Simulation summary

Task: estimate the r²SCAN+rVV10 result for the reaction Hf(NMe2)4 → HfC8H24N4(H)* (in which the surface's O-H bond parts, with what it took from the surface in brackets; Hf(NMe2)4 = tetrakis(dimethylamido)hafnium) on monoclinic HfO2(001) (aminated, bridging NH2: 3.8 nm⁻², bridging OH: 3.8 nm⁻²) (in-plane cell area 1.06 nm²) (remark: not checked against measurements; the slab has a lower form).
Answer: reaction energy (from the separated reactants to the adsorbed products, with the surface annealed) -2.02 eV